Computed values

1. TiRhCuAl in F-43m: HSE06 bulk modulus B 176 GPa
2. ZrCuGaAl in Pmmm, #47: r2SCAN bulk modulus B 121 GPa
3. NiPd3O4 in Fmmm, #69: r2SCAN bulk modulus B 188 GPa
4. BaCaSnF8 in Cm, #8: PET-MAD-S 1.6 (machine-learned potential) bulk modulus B 55 GPa
5. ordered NbW0.5Mo0.5 in Fm-3m, #225: HSE06 bulk modulus B 246 GPa
6. Ni4Ag4Ge in I4/mmm, #139: PBEsol bulk modulus B 151 GPa
7. MoRhAg in Imm2, #44: PBEsol bulk modulus B 229 GPa
8. TiNbMoSi in P4mm, #99: HSE06 bulk modulus B 197 GPa
9. Ti2C in Fd-3m, #227: PET-OMAD-S (machine-learned potential) bulk modulus B 138 GPa
10. Hf2S3Te in P3m1: HSE06+D3(BJ) bulk modulus B 41 GPa
11. HgS in Pmmn, #59: PBEsol bulk modulus B 43 GPa [experiment: HgS (α (cinnabar), P3121): bulk modulus = 19.4 GPa (298 K)]
12. Mg4AsSe2Cl in I4/mmm, #139: PET-OMAD-S (machine-learned potential) bulk modulus B 53 GPa
13. Sc2Te3 in R-3, #148: PBEsol bulk modulus B 38 GPa
14. Ti2MoPd in P4/mmm, #123: PBEsol bulk modulus B 180 GPa
15. CrNi3Zn2 in P4/mmm, #123: HSE06 bulk modulus B 184 GPa
16. Li6NCl3 in P-3m1, #164: PBEsol bulk modulus B 39 GPa
17. Li2BaSiO4 in I-42m, #121: rigid-ion Morse (force field) bulk modulus B 82 GPa
18. ordered Mg0.4Cd0.2Hg0.4Te in R3m, #160: PBEsol bulk modulus B 39 GPa
19. ZrPbPtS6 in P3m1, #156: rVV10 bulk modulus B 43 GPa
20. PbTe3 in P4/mmm, #123: HSE06 bulk modulus B 48 GPa
21. Ti2MoGe2Si4 in C222, #21: PBEsol bulk modulus B 165 GPa
22. ordered In0.8Ga0.2Sb in R3m, #160: PET-OMat-S (machine-learned potential) bulk modulus B 39 GPa
23. AuIn2AsTe2 in I-4m2: PET-OMAD-S (machine-learned potential) bulk modulus B 50 GPa
24. Pt3Pd3Ag3CdIn2 in Cmm2, #35: PBEsol bulk modulus B 162 GPa
25. PdAuZn in Cm, #8: PET-OMat-S (machine-learned potential) bulk modulus B 134 GPa
26. Sc4AsTe3 in Cmmm, #65: PBEsol bulk modulus B 73 GPa
27. BaAg3Ga in I4mm, #107: PBEsol bulk modulus B 60 GPa
28. ordered BaGe0.5Si0.5N2 in I-4, #82: MACE-MPA-0+D3(BJ) (machine-learned potential) bulk modulus B 114 GPa
29. Fe2SnPb in Imm2: SevenNet-l3i5 (machine-learned potential) bulk modulus B 84 GPa
30. ordered LaZnAl0.5Ga0.5 in Cm, #8: PET-MAD-S 1.6 (machine-learned potential) bulk modulus B 49 GPa
31. MgBeZn2O4 in I-42m, #121: PBEsol bulk modulus B 153 GPa
32. Hf2Ti2CN in Pm, #6: PET-OMat-S (machine-learned potential) bulk modulus B 176 GPa